DD-RSH-CAM run on α-GeSe [Pnma], As on Se's site finished: shortest As–Ge separation, defect charge 0 = 2.50 Å, As displacement from the ideal lattice site, charge state 0 = 0.14 Å, shortest As–Ge separation, defect charge -1 = 2.50 Å, As displacement from the ideal lattice site, charge state -1 = 0.19 Å